{"formula": "L10 NiPt", "sg": "P4/mmm", "case": "+2.4% biaxial strain in the (100) plane, other dimensions held", "xc": "LDA", "net magnetic moment μ [μB per atom]": 0.4, "experimental value": "unstrained NiPt (disordered, Fm-3m): saturation moment per atom 0.25 μB (disordered, vibrating sample magnetometer)"}
{"formula": "antiperovskite AlYb3C", "sg": "Pm-3m", "xc": "r2SCAN", "enthalpy of formation [eV atom⁻¹]": 0.0}
{"formula": "monoclinic MgSr2O2I2", "sg": "C2/m", "xc": "PBEsol", "avg. NN distance at the Mg site (2 neighbors) [Å]": 1.910}
{"formula": "Fe2PtNiN", "sg": "P4/mmm", "case": "at 10 GPa", "xc": "rVV10", "volume per atom [Å³ per atom]": 11}
{"formula": "trigonal PtIrBaSe6", "sg": "P312", "xc": "LDA", "density of states within about 0.2 eV of the Fermi energy [states/eV per atom]": 0.826}
{"formula": "tetragonal MnNa2SiSe4", "sg": "P-4", "xc": "PBEsol+SOC", "largest on-site spin moment [Bohr magnetons]": 4.193, "maximum on-site orbital magnetic moment (absolute value) [Bohr magnetons]": 0.014}
{"formula": "tetragonal PdCo2VN", "sg": "P4/mmm", "xc": "PET-OMat-S (machine-learned potential)", "frequency of the lowest Γ-point optical mode (negative values denote imaginary frequencies) [cm⁻¹]": 32.75}
{"formula": "CuAlTe2", "sg": "R3m", "xc": "HSE06", "remark": "doubtful", "calculated band gap [eV]": 0.3, "experimental value": "CuAlTe2 (I-42d): band gap 2.06 eV"}
{"formula": "AgAu3O4", "sg": "P-1", "case": "P-1 order with 57% unlike pairs", "xc": "r2SCAN", "density of states within about 0.4 eV of the Fermi energy [states/eV per atom]": 0.365, "energy per atom referenced to the P-1-ordered phase with 46% unlike pairs [meV atom⁻¹]": 3.362}
{"formula": "tetragonal FeCuCaGe2", "sg": "I-4m2", "case": "+2.4% isotropic strain within the (001) plane", "xc": "LDA", "remark": "not the ground state", "net magnetic moment μ [μB per atom]": 0.4}
{"formula": "cubic AlPt2Hf", "sg": "Fm-3m", "xc": "r2SCAN+SOC", "volume per atom [Å³ per atom]": 16}
{"formula": "tetragonal CdCuAgSiTe4", "sg": "I-4", "case": "-0.8% isotropic strain within the (001) plane", "xc": "HSE06", "volume per atom [Å³ per atom]": 30}
{"formula": "MgErCu2", "sg": "Fm-3m", "xc": "r2SCAN", "remark": "not the ground state; without LO-TO splitting", "highest-frequency Γ mode without LO–TO splitting [cm⁻¹]": 236}
{"formula": "tetragonal Sn2Ag5", "sg": "P4/mmm", "xc": "PBEsol", "density of states within about 0.2 eV of the Fermi energy [states/eV per atom]": 0.323}
{"formula": "orthorhombic GaZnF5", "sg": "Immm", "xc": "r2SCAN", "electron band mass [m0]": 0.45}
{"formula": "Al5B2P2As5", "sg": "R3m", "case": "+2% biaxial strain in the (0001) plane", "xc": "HSE06", "calculated minimum direct band gap [eV]": 1.009}
{"formula": "La6Al2NO", "sg": "Fm-3m", "xc": "r2SCAN", "unit cell dimension a [Å]": 10.12, "mass density [g cm⁻³]": 5.870, "nearest-neighbor distance averaged over all atoms [Å]": 2.729, "shortest O–neighbor distance in the first coordination shell [Å]": 2.552, "distance from oxygen to the furthest atom in its first coordination sphere [Å]": 2.552}
{"formula": "rhombohedral ordered PbS0.6Se0.2Te0.2", "sg": "R3m", "xc": "SevenNet-l3i5 (machine-learned potential)", "Hill shear modulus [GPa]": 22.81, "E_Hill [GPa]": 58.98, "C11 [GPa]": 75.71, "C12 [GPa]": 28.88, "C13 [GPa]": 37.69, "C33 [GPa]": 66.90}
{"formula": "C18H10Cl2As2", "sg": "P21/c", "xc": "r2SCAN+D3(BJ)", "volume per atom [Å³ per atom]": 12}
{"formula": "rhombohedral Co3Fe2Ni2", "sg": "R3m", "xc": "SevenNet-0 (machine-learned potential)", "Hill shear modulus [GPa]": 55.63, "E_Hill [GPa]": 150.9, "C11 [GPa]": 253.3, "C12 [GPa]": 105.5, "C13 [GPa]": 124.7, "C33 [GPa]": 398.4}
{"formula": "orthorhombic BiSrF5", "sg": "Immm", "xc": "HSE06", "volume per atom [Å³ per atom]": 21}
{"formula": "monoclinic LuLaCl2Br4", "sg": "C2", "xc": "MGGAC", "calculated minimum direct band gap [eV]": 4.829}
{"formula": "orthorhombic Al2MgSe4", "sg": "Ima2", "case": "ordered, space group C2", "xc": "PBEsol", "hole effective mass (harmonic mean over directions) [m0]": 1.074, "Hill shear modulus [GPa]": 20.14, "E_Hill [GPa]": 52.06, "Γ-point frequency of the computational cell's topmost phonon branch [cm⁻¹]": 406.6, "total energy with respect to the P-42m-ordered phase [meV atom⁻¹]": 27.42, "VRH Poisson's ratio": 0.292}
{"formula": "trigonal ordered Na0.5Li0.5NbTe2", "sg": "P-3m1", "xc": "PBEsol", "volume per atom [Å³ per atom]": 23}
{"formula": "cubic AgPdY2", "sg": "Fm-3m", "xc": "WC", "enthalpy of formation [eV atom⁻¹]": -0.6}
{"formula": "RuNi2Cu3", "sg": "Pm", "case": "+1% biaxial strain in the (010) plane", "xc": "r2SCAN", "volume per atom [Å³ per atom]": 12}
{"formula": "hexagonal Sb2Te", "xc": "r2SCAN", "density of states within about 0.2 eV of the Fermi energy [states/eV per atom]": 0.072}
{"formula": "4Hb-tantalum diselenide", "case": "uniaxially strained by -2.4% along [11-20]", "xc": "MS0", "calculated band gap [eV]": 0.0, "experimental value": "unstrained TaSe2 (2H, P63/mmc): band gap 0 eV (a metal, no gap)"}
{"formula": "Ni2AgCu2", "sg": "I4mm", "xc": "r2SCAN", "enthalpy of formation [eV atom⁻¹]": 0.1}
{"formula": "tetragonal FeW2B2", "sg": "P4/mbm", "case": "uniaxially strained by +0.5% along [001]", "xc": "PBEsol+SOC", "net magnetic moment μ [μB per atom]": 0.3}
{"formula": "tetragonal InCo2Ta", "sg": "P4/mmm", "xc": "r2SCAN", "calculated band gap [eV]": 0.0}
{"formula": "tetragonal tungsten(VI) oxide", "sg": "P-421m", "case": "uniaxially strained by -0.8% along [001]", "xc": "LAK", "remark": "doubtful", "hole effective mass (harmonic mean over directions) [m0]": 1.684}